First-principles data

With HSE06, we obtain for cubic RuAu3 in Pm-3m, cubic (at the lattice parameters of RuPt3) a lowest Γ-point phonon frequency excluding acoustic modes (imaginary reported as negative) of 122.4 cm^-1.
Calculations on orthorhombic Y2PdSi in Amm2, orthorhombic with PET-OMAD-S (machine-learned potential) yield a ΔH_f of -0.90 eV/atom.
With HSE06, we obtain for WFe3 in Pm-3m (remark: doubtful: the cell isn't fully relaxed) a computed band gap of 0.00 eV.
With vdW-DF3-opt1, we obtain for YNiGe2 in Amm2 a volume per atom of 19.7 A^3/atom.
With PBEsol on HSE06 bands + SOC, we obtain for Ge2Si in P-3m1 a μ_n (∥ c, T = 300 K) of 826.1 cm² V⁻¹ s⁻¹, a μ_n (300 K, normal to strain plane) of 826.1 cm² V⁻¹ s⁻¹, a Tr(μ_h)/3 at T = 300 K of 3904 cm² V⁻¹ s⁻¹, a basal-plane hole mobility at 300 K of 5298 cm² V⁻¹ s⁻¹, a μ_h (∥ c, 300 K) of 1117 cm² V⁻¹ s⁻¹ and an average μ_h in the strain plane at 300 K of 5298 cm² V⁻¹ s⁻¹.
Calculations on monoclinic La6AsP3Se2 in C2, monoclinic (+2.4% biaxial strain parallel to (100)) with PET-OMat-S (machine-learned potential) yield a lowest Γ-point phonon frequency excluding acoustic modes (imaginary reported as negative) of 83.70 cm^-1.
With r2SCAN, we obtain for Cd3HgTl4Cl4 in I-42m (+1.2% biaxial strain in the (001) plane) (remark: doubtful) a density of states N(E) averaged over approximately E_F ± 0.4 eV of 0.090 states/eV per atom.
With HSE06, we obtain for HgSnSe in Cmme (at 1.5 GPa) a density of states N(E) averaged over approximately E_F ± 0.2 eV of 0.093 states/eV per atom.
Calculations on BSb in P63mc with TM yield a volume per atom of 17.6 A^3/atom.
Calculations on monoclinic Li3H3I2ClBr3 in Cm, monoclinic (under biaxial strain of +1% in the (001) plane, other dimensions fixed) with r2SCAN+D3(BJ)-ATM yield a mean clamped-ion dielectric constant of 2.772 and an isotropically averaged refractive index n(λ → ∞) of 1.665.
With HSE06, we obtain for orthorhombic RbBa2TaO5 in Immm, orthorhombic (+1.6% biaxial strain parallel to (010)) a computed E_g (direct) of 4.670 eV.
Calculations on SrGa2Ge2 in P-3m1 with PET-OMat-S (machine-learned potential) yield a ΔH_f of -0.34 eV/atom.
With HLE17, we obtain for TaS4 in P4/mcc a density of states N(E) averaged over approximately E_F ± 0.2 eV of 0.230 states/eV per atom.
Calculations on rhombohedral Sn2TiTe6 in R-3, rhombohedral with r2SCAN yield a density of states N(E) averaged over approximately E_F ± 0.2 eV of 0.675 states/eV per atom.
With HSE03, we obtain for rhombohedral SrCaMg3Ga in R3m, rhombohedral a density of states N(E) averaged over approximately E_F ± 0.4 eV of 0.567 states/eV per atom and a highest zone-center phonon frequency of the computed cell of 280.0 cm^-1.
With r2SCAN+D4, we obtain for orthorhombic LiNCO in Cmcm, orthorhombic a computed E_g (direct) of 5.220 eV.
Calculations on orthorhombic GePb3C3Sn in Amm2, orthorhombic with PET-OMat-S (machine-learned potential) (remark: without LO-TO splitting) yield a maximum zone-center phonon frequency (no LO-TO splitting) of 450 cm^-1.
Calculations on cubic LiRh2Sn in Fm-3m, cubic with HSE06 (remark: without LO-TO splitting) yield a maximum zone-center phonon frequency (no LO-TO splitting) of 405 cm^-1.
With PBEsol, we obtain for Cs2AlCl5 in P4/mmm a shear modulus (VRH average) of 8.44 GPa, a Young's modulus E in the Hill approximation of 20.85 GPa, an elastic stiffness coefficient c11 of 22.36 GPa, an elastic stiffness coefficient c12 of 1.93 GPa and an elastic stiffness coefficient c13 of 9.14 GPa.
Calculations on orthorhombic Mn3HgS3Te in Pmm2, orthorhombic (at the lattice parameters of Mg3HgS3Te) with PBEsol (remark: without LO-TO splitting) yield a maximum zone-center phonon frequency (no LO-TO splitting) of 262 cm^-1.
With TASK, we obtain for orthorhombic MnIr in Cmmm, orthorhombic (remark: not the ground state) a net magnetization of 1.66 μB per atom.
Calculations on LaYSn2 in Amm2 with r2SCAN yield a density of states N(E) averaged over approximately E_F ± 0.2 eV of 0.630 states/eV per atom, a mean Fermi speed of 3.859 10⁵ m/s, an unscreened plasma energy averaged over polarisation directions of 3.094 eV and a directionally averaged resistivity–mean free path product of 22.40 10⁻¹⁶ Ω m².
With LDA, we obtain for rhombohedral NaTaN2 in R-3m, rhombohedral (remark: doubtful: it includes the strain energy of another functional's geometry) a ΔH_f of -1.20 eV/atom.
Calculations on rhombohedral EuNi3 in R-3m, rhombohedral with HSE06 yield a net magnetization of 2.08 μB per atom.
With r2SCAN, we obtain for tetragonal Mo2Ru in I4/mmm, tetragonal (remark: without LO-TO splitting) a maximum zone-center phonon frequency (no LO-TO splitting) of 265 cm^-1.
With r2SCAN, we obtain for tetragonal LaNb2Ru3 in P4/mmm, tetragonal (+0.8% biaxial strain parallel to (100)) (remark: without LO-TO splitting) a maximum zone-center phonon frequency (no LO-TO splitting) of 265 cm^-1.
With HSE06, we obtain for trigonal SnVSe2Te2 in P3m1, trigonal (remark: doubtful: it includes the strain energy of another functional's geometry) a ΔH_f of -0.28 eV/atom.
In experiments on unstrained B (β-rhombohedral, R-3m), the band gap is 1.56 eV. Calculations on alpha-rhombohedral B (uniaxial strain ε = +0.75% along [11-20]) with PBEsol yield a computed band gap of 1.37 eV.
With WC, we obtain for tetragonal ordered Mg0.5Zn0.5Sc in P4mm, tetragonal a ΔH_f of -0.13 eV/atom.
With PET-OMat-S+D3(BJ) (machine-learned potential), we obtain for monoclinic BiSb3S4TeSe in Cm, monoclinic a volume per atom of 26.3 A^3/atom.
With PBEsol, we obtain for hexagonal GaAs in P63/mmc, hexagonal a density of states N(E) averaged over approximately E_F ± 0.2 eV of 0.420 states/eV per atom, an unscreened plasma energy averaged over polarisation directions of 7.436 eV, an ab-plane unscreened plasma frequency of 7.423 eV, a c-axis Drude plasma frequency of 7.462 eV, a directionally averaged resistivity–mean free path product of 9.328 10⁻¹⁶ Ω m² and a ρλ perpendicular to the c-axis of 8.994 10⁻¹⁶ Ω m².
With SevenNet-0 (machine-learned potential), we obtain for monoclinic YSc2In3Te6 in C2/m, monoclinic a lowest Γ-point phonon frequency excluding acoustic modes (imaginary reported as negative) of 29.40 cm^-1.